First-principles data

DFT (r2SCAN) run on amorphous Cu71Mo29 (remark: a learned potential made the glass) finished: Young's modulus = 90.386 GPa
HSE06 + spin-orbit coupling run on Ba6Hf5S16 in I4/mmm, tetragonal finished: undoped Seebeck coefficient (a, 600 K) = -774 μV/K
hybrid DFT (HSE06) run on Cs2Ni3S4 in P6_3/mmc, hexagonal, promethium substituting for nickel (Pm_Ni) (remark: 4f levels left out) finished: transition level above valence band (+1/0) = 1.16 eV, transition level below conduction band (+1/0) = 1.22 eV, transition level above valence band (0/-1) = 2.04 eV, transition level below conduction band (0/-1) = 0.34 eV
hybrid DFT (HSE06) run on amorphous O0.6667Hf0.1667Si0.1667, nickel substituting for silicon (Ni_Si), arithmetic mean over sites (remark: this method missed its lab check; a learned potential made the glass; only 2 of 6 sites gave a value) finished: vertical level above valence band (charge 0 to +1) = -0.26 eV, vertical level below conduction band (charge 0 to +1) = 6.22 eV
DFT (r2SCAN) run on Au2Pd2Si4Sr3 in Immm, orthorhombic finished: field gradient Vzz (Au) = 40.9 ×10²¹ V/m², field gradient's asymmetry (Au) = 0.23
r2SCAN with HSE06 band edges run on TeO3 in R-3c, interstitial Cu, in equilibrium with the phases into which the crystal would decompose (remark: further charges may be stable) finished: formation energy with Fermi level in mid gap = -0.39 eV
r2SCAN+rVV10 with HSE06 band edges run on alpha-arsenic(III) telluride in C2/m, monoclinic, tellurium on the arsenic site (Te_As), 4i, frac. coords. 0.12 0 0.44, growth conditions minimizing the defect's E_form (remark: further charges may be stable) finished: formation energy with Fermi level at valence band top (charge +1) = 0.06 eV
r2SCAN + spin-orbit coupling run on Al2MnZr6 in P-62m, hexagonal finished: orbital moments (spins along c, Mn) = 0.002 μB, orbital moments (spins along a, Mn) = -0.003 μB